AsBaGaRh₂ (1 0 0) in I4mm, 6.3 Å thick film | r²SCAN | mean nearest-neighbour (NN) spacing 2.600 Å | height difference between the highest and lowest nuclei in the film 4.911 Å | separation of the closest pair of atoms 2.341 Å
barium trisulfide (1 0 0) in Aea2, 13.7 Å thick film | HSE06 | mean nearest-neighbour (NN) spacing 2.328 Å | height difference between the highest and lowest nuclei in the film 12.36 Å | separation of the closest pair of atoms 2.065 Å
Bi₃OSe₃ (0001) in P6₃/m, 12.1 Å thick film | r²SCAN | mean nearest-neighbour (NN) spacing 2.490 Å | height difference between the highest and lowest nuclei in the film 9.166 Å | separation of the closest pair of atoms 2.213 Å
In₂Ir₃V (1 0 1) in P4/mmm, 5.6 Å thick film | GGA-PBEsol | mean nearest-neighbour (NN) spacing 2.580 Å | height difference between the highest and lowest nuclei in the film 4.815 Å | separation of the closest pair of atoms 2.412 Å
CuFeO₃ (0001) in R3̄, 18.2 Å thick film | r²SCAN (remark: not the ground state) | mean nearest-neighbour (NN) spacing 1.862 Å | height difference between the highest and lowest nuclei in the film 16.66 Å | separation of the closest pair of atoms 1.824 Å
Al₄PtSi (101̄0) in R3̄m, 6.1 Å thick film | r²SCAN | mean nearest-neighbour (NN) spacing 2.490 Å | height difference between the highest and lowest nuclei in the film 4.761 Å | separation of the closest pair of atoms 2.445 Å
Ruddlesden–Popper LaNaO₄Ti (1 0 0), 7.5 Å thick film | HSE06 | mean nearest-neighbour (NN) spacing 2.019 Å | height difference between the highest and lowest nuclei in the film 6.324 Å | separation of the closest pair of atoms 1.698 Å
MgO₃Zn₂ (101̄0) in P3̄m1, 5.2 Å thick film | HSE06 | mean nearest-neighbour (NN) spacing 1.870 Å | height difference between the highest and lowest nuclei in the film 4.095 Å | separation of the closest pair of atoms 1.846 Å
Rh₂Ta, film with its surfaces parallel to the (001) planes, around 12 angstroms thick, outermost rhodium swapped out for iridium | GGA-PBEsol | mean nearest-neighbour (NN) spacing 2.578 Å | geometric thickness (center to center of the outermost atoms) 10.75 Å | substituent–host nearest-neighbor distance in the film 2.499 Å
Bi₂GeSe₅Sn (0 1 0) in Cm, 8.7 Å thick film | HSE06 | mean nearest-neighbour (NN) spacing 2.672 Å | height difference between the highest and lowest nuclei in the film 5.772 Å | separation of the closest pair of atoms 2.448 Å
AlNi₇ (1 0 0) in I4/mmm, 5.2 Å thick film | r²SCAN | mean nearest-neighbour (NN) spacing 2.428 Å | height difference between the highest and lowest nuclei in the film 3.618 Å | separation of the closest pair of atoms 2.410 Å
Cl₅Fr₂OW (1 0 0) in I4mm, 3.6 Å thick film | r²SCAN | mean nearest-neighbour (NN) spacing 2.509 Å | height difference between the highest and lowest nuclei in the film 3.385 Å | separation of the closest pair of atoms 1.702 Å
BC₃K₂N₃ (0 1 0) in Fdd2, 13.3 Å thick film | HSE06 | mean nearest-neighbour (NN) spacing 1.575 Å | height difference between the highest and lowest nuclei in the film 12.34 Å | separation of the closest pair of atoms 1.168 Å
TiVO4 in I41md, (110) surface, 11.4 Å film | r²SCAN | mean nearest-neighbour (NN) spacing 1.823 Å | height difference between the highest and lowest nuclei in the film 11.01 Å | separation of the closest pair of atoms 1.724 Å
Cl₄CsCu₂Tl (1 0 0) in I222, 14.7 Å thick film | r²SCAN | mean nearest-neighbour (NN) spacing 2.423 Å | height difference between the highest and lowest nuclei in the film 13.88 Å | separation of the closest pair of atoms 2.109 Å
MoS₆WZr in Cm, 2D sheet, 2-layer slab | HSE06+D3 | mean nearest-neighbour (NN) spacing 2.410 Å | geometric thickness (center to center of the outermost atoms) 9.476 Å | average interlayer spacing 6.263 Å
As₂CuLuZn (112̄0) in P3m1, 4.0 Å thick film | r²SCAN | mean nearest-neighbour (NN) spacing 2.479 Å | height difference between the highest and lowest nuclei in the film 2.508 Å | separation of the closest pair of atoms 2.418 Å
Ge₄Pd₃ (112̄0) in R3̄m, 9.8 Å thick film | r²SCAN | mean nearest-neighbour (NN) spacing 2.483 Å | height difference between the highest and lowest nuclei in the film 8.121 Å | separation of the closest pair of atoms 2.427 Å
Sc3RhNi2Sn3 in P-62m, (10-10) surface, 18.8 Å film | r²SCAN | mean nearest-neighbour (NN) spacing 2.677 Å | height difference between the highest and lowest nuclei in the film 17.23 Å | separation of the closest pair of atoms 2.569 Å
S₄ScTa in P2/m, 2D sheet, 2-layer slab | HSE06+D3 | mean nearest-neighbour (NN) spacing 2.451 Å | geometric thickness (center to center of the outermost atoms) 8.832 Å | average interlayer spacing 5.967 Å
IrPtZnZr (1 0 0) in I4̄m2, 8.2 Å thick film | r²SCAN | mean nearest-neighbour (NN) spacing 2.700 Å | height difference between the highest and lowest nuclei in the film 6.750 Å | separation of the closest pair of atoms 2.640 Å
CaGaPt (112̄0) in P6̄m2, 8.6 Å thick film | r²SCAN | mean nearest-neighbour (NN) spacing 2.621 Å | height difference between the highest and lowest nuclei in the film 6.767 Å | separation of the closest pair of atoms 2.422 Å
Ag₃BaY₂ (1 1 0) in P4/mmm, 10.5 Å thick film | r²SCAN | mean nearest-neighbour (NN) spacing 3.053 Å | height difference between the highest and lowest nuclei in the film 8.967 Å | separation of the closest pair of atoms 2.927 Å
Ac₂Cu₂O₅ (1 0 0) in C2/m, 12.7 Å thick film | r²SCAN | mean nearest-neighbour (NN) spacing 2.035 Å | height difference between the highest and lowest nuclei in the film 10.71 Å | separation of the closest pair of atoms 1.843 Å